LaRh2Si2N [I4/mmm] by r2SCAN+SOC → V/N 15.9 Å3/atom
Co3Ru [R-3m, No. 166] by HISS → N(E) within ~0.2 eV of EF 0.396 states/eV per atom, electron spin polarization in an energy window around EF -41.16 %, largest local spin magnetic moment μ_spin 2.082 μ_B
SnCdAg2STe3 [Cm, No. 8] by PET-OMat-S (machine-learned potential) → lowest zone-center optical phonon frequency (negative if imaginary) 29.46 cm^-1
GaCuTi4 [I422, No. 97] by r²SCAN → N(E) within ~0.2 eV of EF 1.248 states/eV per atom, direction-averaged ωp 2.621 eV, in-plane Drude plasma frequency 2.239 eV, Drude ħω_p (c-axis component) 3.254 eV, direction-averaged resistivity scaling figure of merit (ρ0λ) 13.36 10⁻¹⁶ Ω m², ab-plane ρ × λ 15.36 10⁻¹⁶ Ω m²
TiSnSiGeO7 [P1, No. 1], in the unit cell of SnHfSiGeO7 by r²SCAN (remark: without LO-TO splitting) → highest optical phonon frequency at Γ 897 cm^-1
Ba3CoN2O [P4/mmm] by r²SCAN (remark: without LO-TO splitting) → highest optical phonon frequency at Γ 719 cm^-1
CuSrGe [P63/mmc, No. 194], (11-20) in-plane biaxial strain of -0.8% by r2SCAN+D3(BJ)-ATM → N(E) within ~0.2 eV of EF 0.748 states/eV per atom, energy relative to the unstrained structure 0.935 meV/atom, mean biaxial stress (tension positive) -0.772 GPa
AlSc3N4 [Cmmm, No. 65] by r²SCAN (remark: without LO-TO splitting) → highest optical phonon frequency at Γ 710 cm^-1
AlGaScN3 [Imm2, No. 44], under uniaxial strain of -1.5% in the [010] direction by PET-OMat-S (machine-learned potential) → energy relative to the unstrained structure 1.800 meV/atom, uniaxial tensile stress (negative in compression) -3.879 GPa
Pb2Mn [I4/mcm, No. 140], in the unit cell of MnSn2 by r²SCAN → N(E) within ~0.4 eV of EF 0.625 states/eV per atom, electron spin polarization in an energy window around EF -37.61 %, max. Γ phonon freq. (computed cell) 216.6 cm^-1, largest local spin magnetic moment μ_spin 3.834 μ_B
IrCoLuGe2 [I-4m2, No. 119] by HSE → E_form -0.64 eV atom⁻¹
Hf3Si2 [P4/mbm], -1% biaxial strain in the (001) plane by HSE12s+SOC → N(E) within ~0.2 eV of EF 0.498 states/eV per atom
Hg5SSe4 [I-4, No. 82] by PET-OMat-S (machine-learned potential) → V/N 30.0 Å3/atom
Ni2LaCaSi4 [Amm2, No. 38] by DFT-LDA → N(E) within ~0.2 eV of EF 0.428 states/eV per atom
D03 AlCu3, under uniaxial strain of -0.75% in the [111] direction by GGA-PBEsol (remark: without LO-TO splitting) → highest optical phonon frequency at Γ 308 cm^-1
BiCaS2Cl [C2/m, No. 12] by r²SCAN → lattice parameter a 13.34 angstrom, unit-cell parameter b 4.011 angstrom, c lattice constant 9.998 angstrom, density ρ 4.331 g/cm^3, average nearest-neighbour interatomic distance 2.676 angstrom, conventional-cell β 92.05 degrees
EuCo2Ge2 [I4/mmm] by GGA-PBEsol → N(E) within ~0.2 eV of EF 1.147 states/eV per atom, electron spin polarization in an energy window around EF 56.98 %, largest local spin magnetic moment μ_spin 6.670 μ_B
GaSrCaSi [Amm2, No. 38] by GGA-PBEsol → K0 43 GPa
WTaSi2C4 [P3m1, No. 156] by AM05 → N(E) within ~0.2 eV of EF 0.307 states/eV per atom
Sc3Te2Se [P-3m1, No. 164], under uniaxial strain of -4.5% in the [0001] direction by HSE → lowest zone-center optical phonon frequency (negative if imaginary) 102.4 cm^-1
XeF2 [I4/mmm, No. 139] by rVV10 → lowest zone-center optical phonon frequency (negative if imaginary) 125.0 cm^-1
Al2La2Te [R-3m, No. 166] by HSE → N(E) within ~0.2 eV of EF 0.359 states/eV per atom, isotropic shear modulus μ (Hill approximation) 42.49 GPa, VRH Young's modulus 103.5 GPa, elastic modulus C11 129.1 GPa, elastic modulus C12 30.10 GPa, elastic modulus C13 38.53 GPa
GeRu2O6 [P-31m, No. 162] by r²SCAN → N(E) within ~0.2 eV of EF 0.421 states/eV per atom, electron spin polarization in an energy window around EF 72.60 %, largest local spin magnetic moment μ_spin 0.775 μ_B
SnWS4 [P-6m2] by DFT-LDA (remark: doubtful: it includes the strain energy of another functional's geometry) → E_form -0.52 eV atom⁻¹
ZnAuMg [Imma, No. 74] by PET-OMat-S (machine-learned potential) → V/N 17.8 Å3/atom
Cs2SiS3 [C2/m, No. 12], [010] axis strained by -2.25%, remaining dimensions unchanged by SCAN+rVV10 → energy relative to the unstrained structure 2.483 meV/atom, uniaxial tensile stress (negative in compression) -1.090 GPa
Sn3Mo2Sb [Fmm2, No. 42] by GGA-PBEsol → K0 133 GPa
InAsO3 [R3m] by MACE-MPA-0 (machine-learned potential) → E_form -1.53 eV atom⁻¹
IrAgCs2Cl6 [Fm-3m, No. 225] by vdW-DF3-opt2 → lowest zone-center optical phonon frequency (negative if imaginary) 50.46 cm^-1
Ag2CaSe2 [P-3m1, No. 164], in the unit cell of SrAg2Se2 by HSE12s → calculated direct band gap 1.535 eV
GeClBr [C2/m, No. 12] by DFT-LDA → V/N 25.6 Å3/atom
MgY2GeO6 [R-3] by PET-OMat-S (machine-learned potential) → isotropic shear modulus μ (Hill approximation) 68.23 GPa, VRH Young's modulus 172.8 GPa, elastic modulus C11 263.3 GPa, elastic modulus C12 108.5 GPa, elastic modulus C13 41.33 GPa, elastic modulus C33 219.3 GPa